Calculated properties

crystal	space group	theory	rms displacement at 298 K (Dy, c) [Å]	rms displacement at 298 K (Dy, perpendicular to c) [Å]	rms displacement at 298 K (Be, c) [Å]	rms displacement at 298 K (Be, perpendicular to c) [Å]	rms displacement at 298 K (Cr, c) [Å]	rms displacement at 298 K (Cr, perpendicular to c) [Å]
CrBeDy₃S₇	P6₃	DFT-r2SCAN	0.088	0.088	0.087	0.098	0.074	0.075